At the HSE06 level, AmI3 [P63/m, no. 176] shows a maximum local spin moment of 6.014 μ_B.
According to SCAN+rVV10, wolframite-type MnMoO4 [P2/c, no. 13] (remark: not the ground state) has a maximum local spin moment of 4.384 μ_B.
According to r2SCAN+rVV10+SOC, a sheet of CrSCl has a maximum local spin moment of 3.085 μ_B and a largest single-atom μ_orb (magnitude) of 0.015 μ_B.
At the rev-vdW-DF2 level, Mo2Ni3Pt3 [R-3m, no. 166] (superlattice with a 1 + 1 repeat) (remark: doubtful) shows a maximum local spin moment of 0.630 μ_B.
At the HSEsol level, CrHfCN [Pmma, no. 51] (superlattice with a 2 + 2 repeat) shows a maximum local spin moment of 2.573 μ_B.
At the r2SCAN level, Sr2MnZnO2SeS [P3m1, no. 156] (superlattice with a 2 + 2 repeat) shows a maximum local spin moment of 4.363 μ_B and a median photon energy of the optical transitions of 6.870 eV.
According to mTASK, SrCaVO3 [P2/m, no. 10] (superlattice with a 1 + 1 repeat) (remark: not the ground state) has a maximum local spin moment of 2.781 μ_B.
At the HSE06 level, NaCuMnTeSe [P3m1] (3 + 3 superlattice) shows a maximum local spin moment of 4.483 μ_B.
According to LDA+SOC, CsMnBr3 [P63/mmc, no. 194] (remark: not the ground state) has a maximum local spin moment of 4.334 μ_B and a largest single-atom μ_orb (magnitude) of 0.015 μ_B. As measured, CsMnBr3 (P63/mmc) has an ordered moment of 3.5 μB (CsNiCl3 type, for Mn, 4.5 K).
At the PBEsol level, HoCsSe2 [R-3m] shows a maximum local spin moment of 3.788 μ_B.
According to HSE06, HoOH [F-43m, no. 216] has a maximum local spin moment of 3.936 μ_B.
According to r2SCAN0, CrMnO4 [Cmcm, no. 63] (remark: not the ground state) has a maximum local spin moment of 4.412 μ_B.